DFT results

formula & case & theory & remark & result \\
\hline
α-quartz SiO₂(101̄0) covered with vicinal silanols at a density of 7.6 nm⁻² & band of the Si-O stretch of O bonded to Hf and Si (mixed with the bend of OH bonded to Hf and Si; one mode per cell) at the reacting site after the step O-H* + HfCl4 → O-HfCl3* + HCl, computational cell 1.3 nm² in area & DFT (PBEsol) & such values missed their lab check in r2SCAN+rVV10; the product may have lower forms & harmonic wavenumber 1043 cm-1 \\
4H-SiC & complex of a Cl substitutional on C and a P substitutional on Si (ClC–PSi), 4H polytype, charge 0, Cs symmetry, local vibrational mode: the 2nd highest of 3, mostly of atoms other than the defect's P, in a phonon gap & RPBE at r²SCAN's lattice & its lab check passed, but had no case like this & harmonic wavenumber 662 cm-1 \\
otherwise H-terminated Si(110) & band of the umbrella of GeH3 bonded to Ge (2 modes per cell) at the reacting site after the step Ge2H6(g) → GeH3* + GeH3* (at two bonded surface atoms (bare Ge and bare Ge)), computational cell 1.3 nm² in area & r²SCAN+rVV10 & the product may have lower forms & harmonic wavenumber (intensity-weighted mean) 772 cm-1; harmonic wavenumber with D in place of H 554 cm-1 \\
bare monoclinic HfO₂ (1̄11) slab & band of the Hf-F stretch of F bonded to Hf and Mo (mixed with the symmetric Mo-F stretch of F bonded to Hf and Mo; the highest in wavenumber of 3 such; one mode per cell) at the reacting site after the step MoF6 → MoF5* + F*, computational cell 1.3 nm² in area & DFT (PBEsol) & such values missed their lab check in r2SCAN+rVV10; other bonds also changed, which the equation doesn't show; the product may have lower forms & harmonic wavenumber 506 cm-1 \\
a-InGaZnO₄ with 6.9 surface OH sites per nm² & band of the bend of OH bonded to Ga (one mode per cell) at the reacting site before the step O-H* + O-SiMe2(NMe2)* → (O)2SiMe2* + HNMe2 (earlier: SiMe2(NMe2)2 binds at O-H and loses NMe2 as HNMe2), computational cell 1.2 nm² in area & rev-vdW-DF2 & such values missed their lab check in r2SCAN+rVV10; one small patch, and a learned potential made the glass & harmonic wavenumber 838 cm-1 \\
CdTe & complex of a Cl substitutional on Te and a P substitutional on Te (ClTe–PTe), charge 0, Cs symmetry, local vibrational mode: the highest of 4, mainly a stretch of Cd-P & HSE06 at r²SCAN's lattice & - & harmonic wavenumber (64-site cell, one k-point) 330 cm-1 \\
β-Si3N4(0001) with 6.0 NH2 and 6.0 NH per nm² & band of the less bonded N-H stretch of hydrogen-bonded NH2 bonded to Hf and Si (one mode per cell) at the reacting site after the step N-HfCl3* + NH3 → N-HfCl2(NH2)* + HCl (earlier: HfCl4 binds at N-H and loses Cl as HCl), 1.5 nm² cell & rev-vdW-DF2 & such values missed their lab check in r2SCAN+rVV10; the product may have lower forms & harmonic wavenumber 3407 cm-1 \\
hydroxylated α-Al₂O₃(0001) surface with 15.3 bridging OH groups per nm² & band of the bend of OH bonded to two Al and Ru (mixed with the bend of OH bonded to two Al; the highest in wavenumber of 3 such; one mode per cell) at the reacting site after the step O-H* + RuCp2 → O-Ru(C5H5)* + CpH, computational cell 1.4 nm² in area & r²SCAN+rVV10 & such values missed their lab check in r2SCAN+rVV10; the product may have lower forms & harmonic wavenumber 1100 cm-1; harmonic wavenumber with D in place of H 812 cm-1 \\